r2SCAN on r2SCAN+rVV10 geometries predicts that a C atom (in C3H6O2; bonded to 3 H and C) of reacted EtCOOH (inserted into a surface Si-Si bond) on H/Si(100)-(2×1) (1 ML, one H per dimer atom) (0.85 nm⁻² coverage) (remark: other products may be lower) has a ground-state QTAIM charge of C of 0.01 e, a Bader charge of C with the core hole (hole charge included) of -1.11 e and a gain in QTAIM electron population of the adsorbate due to the core hole (exaggerates the charge transfer) of 0.17. RPBE//rev-vdW-DF2 predicts that C2H4(ads) on Mo(111) (remark: the same calculation in rev-vdW-DF2 missed its lab check on binding energies) has a harmonic Gibbs free energy of adsorption at 10 Pa and 200 °C of 0.37 eV, a harmonic Gibbs free energy of adsorption at 10 Pa and 300 °C of 0.62 eV and a harmonic Gibbs free energy of adsorption at 10 Pa and 400 °C of 0.86 eV. r2SCAN predicts that As migration by the interstitial mechanism in α-quartz GeO2 (P3121) (path: the lowest for long-range travel along one line, charge +3) (remark: not checked against measurements) has an activation energy for migration of 0.91 eV. HSE06 predicts that a copper atom occupying a tantalum lattice site in B-Ta2O5 (atoms exchanged with reservoirs of the pure elements) (remark: a hybrid suits this metal reservoir poorly; not checked against measurements) has a defect formation energy at the valence band maximum (q = 0) of 11.85 eV, a defect formation energy at the valence band maximum (q = -2) of 15.28 eV, a defect formation energy at the valence band maximum (q = -3) of 17.09 eV and a defect formation energy at the valence band maximum (q = -4) of 21.59 eV. TASK predicts that a-ZrO2/a-Al2O3 interface with a nearby oxygen vacancy (z = 4.1 Å into a-ZrO2 (z = 0 at interface 2), bonding neighbors: 3 Zr) (remark: one site in one model; a metastable level in HSE06; the glass itself may hold the carrier; not converged with the cell's size; the same calculation in HSE06 missed its lab check) has an E(+1/0) − E_V, with E_V of amorphous ZrO2 of 3.80 eV. transition-state theory on r2SCAN+rVV10 gives the reaction Al-O + H2O → Al-OH + H-O of one molecule with one Al-O bond in a-Al2SiO5 (for one representative 1.8 Å Al–O bond, attacked Al coordinated by 4 O, leaving O by 3 Al, at 123° and 127° to the breaking bond) (remark: not checked against measurements; a learned potential made the glass; other bonds change too; may be several orders of magnitude too high; the search is unsure in glasses with a metal; the attacked bond doesn't fully break; no tunnelling or back reaction) a common logarithm of the rate constant in s⁻¹ at T = 25 °C, given a molecule neighboring the bond of -2.3 and a log10 of the reaction rate per bond in s⁻¹ at 25 °C, in equilibrium with the gas at 1 bar of -23.8. ωB97M-V//r2SCAN+rVV10 gives the reaction Hf(CH3)3* + F* → HfF(CH3)3(g) at the added Hf atom (originally bonded to 6 F) on HfF4(100) surface with one added formula unit of HfF4 (1.52 nm^2 surface supercell) (remark: not checked against measurements) an E_des of the etch product of 1.75 eV. ωB97M-V//r2SCAN+rVV10 with a CCSD(T) cluster correction predicts that the etch step (*N)2(*NH)Si(NH2) + HBr(g) → (*N)2(*NH)SiBr + NH3(g) (HBr replacing NH2) on β-Si3N4(0001) with 6.0 NH2 and 6.0 NH per nm² (1.50 nm² cell) (remark: not checked against measurements) has a ΔE_rxn (separated reactants → separated products) of -0.40 eV, a reaction energy before product desorption, relative to the separated reactants of -0.67 eV and a desorption energy of the product molecule of 0.27 eV. rev-vdW-DF2//r2SCAN+rVV10 predicts that the reaction Hf* + 4 F* + 4 Si(CH3)3(OCH3)(g) → Hf vacancy + Hf(OCH3)4(g) + 4 SiF(CH3)3(g) at a top Hf atom (originally bonded to already come out onto the surface, 6.3 Å from its site, and has 6 F) on fluorinated monoclinic HfO2(-111), with 18.3 F per nm² (in a rebuilt form of the surface, 1.31 nm² cell) (remark: r2SCAN+rVV10 missed its lab check on which materials etch; the surface has many rebuilt forms, and lower ones may exist; the surface is metastable, as it has a lower form) has an energy change of the overall reaction per etched atom of 2.01 eV. LAK + Landauer transport gives the [1-10]-tilt symmetric (116) grain boundary in WSi2 (C11b structure) (remark: the same calculation in r2SCAN missed its lab check on pure metals' clean boundaries; sensitive to the cell, as the crystal has few channels) a RA of 3.39 fΩ m², a mean electron reflection probability of 32.9 % and an area-normalized Landauer conductance of 0.09718 ×10¹⁵ S/m². LDA gives polar o-HfO2 (Pca21) with 12.5% Y on the cation sublattice, 3.12% compensating vacancies on the O sublattice and sequential dopant filling of neighboring cation planes normal to the a axis (Pbcm-mediated uniform switching, O displaced through the metal planes, Hf28Y4O62 supercell, no external stress) (remark: not checked against measurements) a switching barrier E_b of 169.2 meV per formula unit, a ΔE between final and initial polarization states, E_final − E_initial, with dopants kept on their original sites of 36.7 meV per formula unit and a P_s along c (ΔP/2) of 68.5 μC cm⁻². r2SCAN predicts that Mo at the symmetric [1-210] tilt grain boundary with (10-13) boundary plane in hcp Ru (on a Ru site at a distance of 3.6 Å from the grain boundary plane, 1 solute atom per 0.67 nm² of boundary) (remark: this method missed its lab check) has a solute segregation energy, referenced to a substitutional site in bulk Ru (negative values favour segregation) of -0.04 eV. r2SCAN+rVV10 predicts that a C atom (bonded to H and 2 C) of intact adsorbed acetylacetone (enol) on bare Cu(111) (coverage 1.14 per nm²) has a C-H bond distance of 1.08 Å, a smallest bonded C–C distance of 1.38 Å, a longest C–C bond length of 1.42 Å and a height above the topmost non-hydrogen atom of the adsorbate-free surface of 3.3 Å. r2SCAN on r2SCAN+rVV10 geometries predicts that a surface O atom (bonded to Ir, and to Si of the adsorbate; 0.8 Å above the adsorbate-free surface's top heavy atom) beside reacted SiMeCl3 (split into CH3Cl2Si (on Ir and O) and Cl (on Ir)) on Ir(111), with a quarter layer of O in fcc hollows (2×2) (coverage 0.98 per nm²) (remark: other products may be lower) has a ground-state QTAIM charge of O of -1.34 e and a Bader charge of O with the core hole (hole charge included) of -0.84 e. r2SCAN gives Cl at a vacancy trap on the Pt sublattice of PtAl2 (Fm-3m, #225) (chlorine absorbed from gaseous Cl2 at a site bordered by 8 Al, counting the cost of creating the vacancy by moving one Pt to its elemental phase) (remark: not checked against measurements) a heat of solution without zero-point correction of 2.08 eV and an E_sol (with ZPE) of 2.08 eV. r2SCAN gives a vanadium atom occupying a hafnium lattice site in monoclinic HfO2 (P2_1/c, #14) (net charge +1 e) an on-site force constant of V along the softest direction of 19.5 eV/Å², a V self-force constant in the principal direction of intermediate stiffness of 24.2 eV/Å² and a largest eigenvalue of the on-site force-constant matrix of V of 29.8 eV/Å². RPBE//r2SCAN+rVV10 predicts that the reaction O-MoCl4* + N2H4 → O-MoCl3(NHNH2)* + HCl (co-reactant's ligand exchange; following O-H* + MoCl5 → O-MoCl4* + HCl; the grafted Mo is bonded to one O of the surface) on α-cristobalite SiO2(101) surface with a single-silanol density of 4.9 nm⁻² (periodic surface cell, 1.63 nm²) (remark: r2SCAN+rVV10 missed its lab check on barriers; a lower path may exist) has a transition-state energy relative to the adsorbed state of 1.45 eV, a transition-state energy relative to the separated reactants of 0.68 eV and an energy barrier of the reverse surface reaction, from adsorbed products of 0.68 eV. r2SCAN ΔSCF on r2SCAN+rVV10 geometries gives a Mo atom (in Cl3Mo; bonded to 3 Cl, and to 7 Al of the surface) of the adsorbed product of the step MoCl4* → MoCl3* + Cl* (earlier: MoCl5 dissociates at its bond to Cl) on uncovered (111) face of aluminum (0.91 nm⁻² coverage) (remark: its lab check passed, but had no case like this; its calibration, in a metal, may not carry over; the product may have lower forms; less sure for a transition metal in a compound) a Mo 3d5/2 core-level binding energy relative to E_F (calibrated against one experimental peak) of 227.35 eV. HSE06 on r2SCAN geometries gives molybdenum interstitial in amorphous Nb2O5 (charge state 0, averaged over the lowest-energy site in each cell) (remark: not checked against measurements; a learned potential made the glass) a solution energy relative to a free Mo atom of -4.30 eV. HSE06 gives an interstitial H2O (molecular or as 2 OH) in a-In-Ga-Zn-O with In:Ga:Zn = 3:1:1 (at a site beside a void where it rests at charge 0 as a whole molecule, with O bonded to In at 2.33 Å, In at 2.59 Å) (remark: a learned potential made the glass; not checked against measurements, and a related check on crystals missed; one site in one model) an energy of the hydroxyl pair with respect to the undissociated molecule of 0.00 eV. HSE06 gives an interstitial hydrogen atom adjacent to a phosphorus atom occupying a silicon lattice site in 4H-SiC (Si_h site, net magnetic moment 1 μB at q = +1 and 0 μB at q = 0, not the lowest-energy form but a metastable one at q = 0) (remark: one charge is never the lowest (negative U)) a trap level E_t − E_v (+/0) of 1.39 eV and a trap depth E_c − E_t (+/0) of 1.75 eV. HSE06 on r2SCAN geometries gives a Zn atom (bonded to 4 O at 1.93 to 2.03 Å) in amorphous indium gallium zinc oxide with an atomic ratio of In:Ga:Zn = 1:3:6 (non-defective cell, melt-quench realization 2) (remark: such values missed their lab check; a learned potential made the glass; the sign means little, as η is near 1) an electric quadrupole interaction constant C_Q(⁶⁷Zn) of -15.2 MHz. HSE06 on r2SCAN+rVV10 geometries gives cubic zinc-blende GaN with 25% of the cations substituted by Zn and 25% by Ti (fully relaxed Ga24Zn12Ti12N48 supercell, one special quasi-random structure) (remark: not checked against measurements) an energy relative to the wurtzite-type (B4) structure of 29.4 meV per formula unit. rev-vdW-DF2 predicts that the bcc Mo(110) / one sheet of graphene / CsCl-type NiAl(110) junction (bottom→top, matched at 19:26:12 surface cells, ≤ 2.5% strain, relative twists 5° then 8° between adjacent close-packed rows, zigzag edge direction of the sheet) (remark: the same calculation in r2SCAN missed its lab check; an idealized interface) has a work of adhesion (between the lower Mo and the graphene) of 1.16 J/m² and a work of adhesion (between the graphene and the upper NiAl) of 0.46 J/m².